First-principles data

Compound & Space group & Case & Functional & Remark & Result \\
\hline
Ti₂SiGe & C2/m, no. 12 & (001) biaxial strain ε∥ = +2.4%, ordered-cell indexing & WC & - & DOS within ~0.4 eV of EF 0.613 states/eV per atom \\
Hg₂SeTe(11-20) slab & P3m1, no. 156 & 6.9-Å-thick slab & GGA-PBE & - & surface energy γ 0.1 J m⁻² \\
MoSeTe & R3m, no. 160 & 2D sheet, 2-layer stack & r²SCAN & doubtful & ionization energy 5.7 eV \\
HfCd & - & (110)-oriented film, approximately 9 Å thick, {100} in cubic notation, with lithium replacing the outermost cadmium & GGA-PBE & - & work function 3.4 eV \\